a-InGaZnO₄ at a low density of 5.53 g/cm³, Zn atom (bonded to 4 O; 3.85 Å from the defect) at interstitial H (charge -1; as H on metal; nearest metals Zn at 1.6 Å, In at 2.0 Å, Zn at 3.2 Å, Zn at 3.3 Å and In at 3.7 Å) by HSE06 on r2SCAN geometries (remark: such values missed their lab check; a learned potential made the glass; usually not the lowest form at this charge) -> ⁶⁷Zn C_Q -34.2 MHz